Simulation summary

1. amorphous InGaZnO4 generated with a cooling rate of 3 K/ps, O atom (bonded to 1 In and 3 Zn; 2.80 Å from the defect) at an O vacancy holding one H (charge +1; as H on metal; the missing O was bonded to 1 In, 1 Ga and 1 Zn; nearest metals In at 1.7 Å, Ga at 2.1 Å, Zn at 2.2 Å, Zn at 2.8 Å and Ga at 3.0 Å): HSE06 on r²SCAN geometries (remark: such values missed their lab check; a learned potential made the glass) ¹⁷O quadrupolar coupling constant C_Q -3.14 MHz